Simulation summary

According to r2SCAN+rVV10, polar orthorhombic ZrO2 (Pca2₁) with N on 3.12% of anion sites, charge-compensated by vacancies on 1.56% of O sites (clamped to the polar phase's (001) plane at 0% biaxial strain, in its own lowest orientation, Zr32O61N2 cell) has an effective number of nearest neighbors of Zr of 6.7, an average bond length of Zr of 2.146 angstrom, an effective number of nearest neighbors of O of 3.4, an average bond length of O of 2.146 angstrom, an effective number of nearest neighbors of N of 3.8 and an average bond length of N of 2.138 angstrom. At the r2SCAN on HSE06 geometries level, the complex formed by a Ca dopant on a Ga site and an In dopant on a Ga site in β-Ga2O3 (space group C2/m) (charge 0, spin 1/2, on the Ga site with 6 O at a mean 2.00 Å and the Ga site with 6 O at a mean 2.00 Å, about C1 symmetry, nucleus: Ca with 6 O at 2.14 to 2.32 Å, part of the defect, 2.32 Å from the atom with the most spin) (remark: the isotropic part lacks core polarization) shows an a_iso for calcium-43 of 2.63 MHz and an anisotropic ⁴³Ca hyperfine constant b (A∥ = a + 2b) of -0.30 MHz. According to PBE0-D3(BJ) on r2SCAN+rVV10 geometries, the reaction Si-O + NH3 → Si-NH2 + H-O of one molecule with one Si-O bond in amorphous Zn2SiO4 (at one 1.63 Å bond picked as typical, with the attacked Si bonded to 4 O, and the leaving O to 1 Si and 2 Zn at angles of 124° and 129° to the bond) (remark: a learned potential made the glass) has a calculated Eg(Γ) before the molecule arrives of 4.79 eV and a calculated Eg (supercell, Γ, pre-reaction complex) of 4.72 eV. According to r2SCAN, IrAl3 (space group P6_3/mmc) (Na3As-type structure, in tension along [2-1-10], other stresses relaxed) (remark: past the first instability in r2SCAN) has a bond distance r_Ir–Al (bond with the largest elongation, ε_tensile = 20%) of 3.176 angstrom, a bond distance r_Ir–Al (bond with the largest elongation, ε_tensile = 22.5%) of 3.220 angstrom, a bond distance r_Ir–Al (bond with the largest elongation, ε_tensile = 25%) of 3.263 angstrom and a bond distance r_Ir–Al (bond with the largest elongation, ε_tensile = 27.5%) of 3.307 angstrom. At the rev-vdW-DF2 level, a single Sc-for-Ta substitution 1.3 Å under the terminating Al plane of Al3Ta(110) (remark: this method missed its lab check on pure metals) shows a Sc_Ta defect formation energy with chemical potentials from solid Sc and solid Ta of -0.37 eV and an energy change on moving the impurity to this site from an equivalent site 4.0 Å below the surface of -0.22 eV. At the r2SCAN+rVV10//rev-vdW-DF2 level, the reaction Ru(Me-amd)2(CO)2* → Ru(Me-amd)2(CO)* + CO* on Al-terminated RuAl(100) precovered with 2.5 CH3 per nm² (1.61 nm² cell, Me-amd: N,N'-dimethylacetamidinate) (remark: the same calculation in rev-vdW-DF2 missed its lab check on clean surfaces' barriers; the barrier may be far too high, as the path may not begin at the reactant's lowest pose; the saddle has no imaginary mode on a rigid slab; any barrier to entering the layer is left out; DFT didn't follow the whole path) shows an apparent activation barrier, referenced to the gas-phase reactant of -1.79 eV. At the DD-r2SCAN level, a Na dopant on a Cd site in zinc-blende CdTe (in its lowest form at each charge) (remark: not checked against measurements) shows a ΔV_rel (q = -1, EF = EV) of 7.3 Å³, a trace of the relaxation volume tensor for q = -1, EF at the CBM of -6.1 Å³, a gradient of formation energy against tensile biaxial strain, (001) plane, charge -1, p-type limit (EF at VBM) of -13 meV/% and a slope of defect formation energy vs. tensile strain, uniaxial stress along [110], charge -1, Fermi level at the valence band edge of -6 meV/%. At the RPBE ΔSCF on r2SCAN+rVV10 geometries level, a surface Ti atom (bonded to 8 Si, and to C of the adsorbate; 0.1 Å below the adsorbate-free surface's top heavy atom) beside intact adsorbed CH2 on clean C54 TiSi2(001) surface (coverage 0.64 per nm²) (remark: its lab check passed, but had no case like this; the thin slab distorts; the surface is metastable, as it has a lower form) shows a ΔBE(Ti 2p3/2) vs. the substrate peak of 0.32 eV. According to r2SCAN-D4/SMD//B3LYP-D4, F⁻ attack on a SiHF2-GeH3 cluster representing SiGe with Si–Ge bond rupture in aqueous medium (3 further explicit waters, etchant at 1 mol/L, associative path) (remark: this method missed its lab check; the change with temperature is unreliable; ωB97M-V's barriers for Ge and SiGe are far above those from measured etch rates) has a common logarithm of the transition-state theory (TST) rate per bond per second in 1 molar etchant at 80 °C of 6.6. According to rev-vdW-DF2 on r2SCAN+rVV10 geometries, the reaction Si-Si + NH3 → Si-NH2 + H-Si of one molecule with one Si-Si bond in SiOₓ glass (x = 1.75, simulated as Si40O70) (at one 2.35 Å bond picked as typical, with the attacked Si bonded to 3 O and 1 Si, and the leaving Si to 3 O and 1 Si at angles of 102°, 103° and 132° to the bond) (remark: not checked against measurements; the glass is a bond-switching model) has a pre-reactive complex energy relative to the separated reactants (free molecule and empty glass) of -0.50 eV. According to r2SCAN molecular dynamics, one impact of a neutral 25 eV Ar atom on Cl/Ge(100)-(2×1) (two Cl per dimer, one on each atom) (incident along the normal, aimed at a point 0.1 Å from the highest Ge atom, on a line that passes 0.70 Å from Cl 2.0 Å above the top and 0.10 Å from Ge at the top, slab at 0 K, depths below the host's highest atom, negative above it) (remark: one trajectory, not a mean) has a potential energy change at 1.2 fs of -0.01 eV, a potential energy change at 7.1 fs of 0.07 eV, a potential energy change at 13 fs of 0.95 eV, a potential energy change at 19.3 fs of 5.88 eV, a potential energy change at 25.5 fs of 11.62 eV and a potential energy change at 29.5 fs of 9.13 eV. At the r2SCAN + T-matrix level, a Ru dopant on a B site in zinc-blende BAs (charge +1) (remark: not checked against measurements) shows a first (lowest) phonon-scattering resonance frequency, from phase shifts, whether sharp or broad of 3.2 THz. At the r2SCAN level, a Ga atom (bonded to 4 O; 3.30 Å from the defect) at an O vacancy holding two H (charge +2; as one H on metal and a hydroxyl; the missing O was bonded to 2 In and 2 Zn; nearest metals In at 2.1 Å, In at 2.1 Å, Zn at 2.2 Å, Zn at 2.5 Å and Ga at 3.4 Å) in amorphous InGaZnO4 cooled from the melt at 3 K/ps (remark: not checked against measurements; a learned potential made the glass; without the cell's charged background, about 0.2 eV higher per unit of positive charge; with the core hole its sign may differ) shows a Ga 1s BE shift (initial state only) vs. mean Ga BE of the defect-free film of -0.01 eV and an initial-state Ga 1s core-level shift (CLS) from the same atom's binding energy in the pristine structure of 0.08 eV. At the PBEsol level, the band of the bend of OH bonded to two Al (the 6th highest in wavenumber of 7 such; 3 modes per cell) at the reacting site before the step O-H* + (O)2MoF4* → (O)3MoF3* + HF (earlier: MoF6 binds at O-H and loses F as HF, then the grafted group loses F as HF to another O-H) on hydroxylated α-Al2O3(0001) surface with 15.3 bridging OH groups per nm² (1.4 nm² cell) (remark: not checked against measurements; less sure, as it couples to atoms that were held; rough, from few k-points) shows an IIR per cell (in-plane, x + y) of 480 km/mol. According to TASK on r2SCAN geometries, rutile GeO2 (P42/mnm) with Cl on 3.12% of the O sites (2.2×10²¹ cm⁻³) (periodic array of neutral dopants, at the undoped r2SCAN lattice, no spin-orbit coupling) (remark: not checked against measurements) has a VBM energy of the doped crystal relative to the pristine VBM, after alignment at the host cores of -0.017 eV, a VBM spectral weight of 95 %, a Cl contribution to the valence band maximum of 3.8 %, an energy shift of the bottom of the conduction band on doping, with the cores of the host atoms lined up of -0.078 eV, a spectral weight retained by the conduction band edge of 97 % and a fraction of the conduction band edge state on chlorine of 2.0 %. According to r2SCAN on HSE06 geometries, the complex formed by a Mg dopant on a Hf site and a S dopant on an O site in monoclinic HfO2 (space group P2_1/c) (charge +1, spin 1/2, on the O site with 3 Hf at a mean 2.08 Å, about C1 symmetry, nucleus: O with 3 Hf at 2.07 to 2.13 Å and 1 S at 2.36 Å, 2.36 Å from the atom with the most spin) (remark: this charge is never the stable one) has a quadrupolar coupling constant χ of oxygen-17 of -1.57 MHz and a Voronoi atomic spin population ρ of 0.062 electrons.